{"compound": "ordered Ti0.25Zr0.75S0.25Se1.75", "space_group": "P3m1, #156", "system": "V_Zr^0 (site 2 of 3), 36-atom cell, from the pure elements", "method": "PET-MAD-S 1.6 (machine-learned potential)", "remark": "doubtful: it includes the strain energy of another functional's geometry", "formation energy [eV]": 8.04}